We ran revM06 on chalcopyrite ZnGeP2 (I-42d) (-1.5% biaxial (110) strain at constant perpendicular cell length) and found that its computed VBM–CBM gap is 3.15 eV. Experimentally, unstrained ZnGeP2 (chalcopyrite, I-42d) has a band gap of 2.2 eV (298 K).
When AgPt5Si (P4/mmm) is calculated with r2SCAN+SOC, the computed VBM–CBM gap is 0.00 eV.
When ScO2 (Fm-3m) is calculated with LDA, the computed VBM–CBM gap is 0.00 eV.
When Sc4ZnAs4S (R3m) (uniaxially strained by -0.5% along [11-20]) is calculated with PBEsol, the computed VBM–CBM gap is 1.06 eV.
When Cu5Pd4 (I4/mmm) is calculated with PBEsol+DMFT, the computed VBM–CBM gap is 0.00 eV.
When CoMo5Ti2 (Pmmm) (uniaxially strained by +2% along [100]) is calculated with HSEsol, the computed VBM–CBM gap is 0.00 eV.
When PdAuPt4Co2 (P4mm) is calculated with HSE06, the computed VBM–CBM gap is 0.00 eV.
We ran HSE06 on Mn2IrNi3Ga2 (P-4m2) and found that its computed VBM–CBM gap is 0.00 eV.
When A15 AuV3 (ε_biax = +1.5% in the (111) plane) is calculated with HSE06, the computed VBM–CBM gap is 0.00 eV. Measurements on unstrained AuV3 (A15, Pm-3n) find a band gap of 0 eV (a metal, no gap).
When SrBaGeS4 (P2_1/m) is calculated with HLE16, the computed VBM–CBM gap is 3.11 eV.
When Ti3CoS6 (R-3) is calculated with v2-sregTM, the computed VBM–CBM gap is 0.00 eV. As measured, Co0.3333TiS2 (alloy) has a band gap of 0 eV (a metal, no gap).
We ran AK13 on Lu4AlSiNO8 (P21/c) and found that its computed VBM–CBM gap is 5.90 eV.